Computed values

hydroxylated α-cristobalite SiO2(101) (single silanols, 4.9 OH/nm²), reaction O-SnMe3* + H2O → O-SnMe2(OH)* + CH4 (co-reactant's ligand exchange; following O-H* + SnMe4 → O-SnMe3* + CH4; the grafted Sn is bonded to one O of the surface), 1.63 nm² surface cell | transition-state theory on HSE06-D3(BJ)//r2SCAN+rVV10 with a CCSD(T) cluster correction (remark: r2SCAN+rVV10 missed its lab check on barriers) | decadic logarithm of the rate of passage over the barrier (s⁻¹ per empty site) starting from gas at 1 Torr and 100 °C -12.1 | decadic logarithm of the rate of passage over the barrier (s⁻¹ per empty site) starting from gas at 1 Torr and 200 °C -9.1 | decadic logarithm of the rate of passage over the barrier (s⁻¹ per empty site) starting from gas at 1 Torr and 300 °C -7.1 | decadic logarithm of the rate of passage over the barrier (s⁻¹ per empty site) starting from gas at 1 Torr and 400 °C -5.7 | log10 of the rate constant (s⁻¹) for reaction from the adsorbed state at 100 °C -9.3 | log10 of the rate constant (s⁻¹) for reaction from the adsorbed state at 200 °C -4.6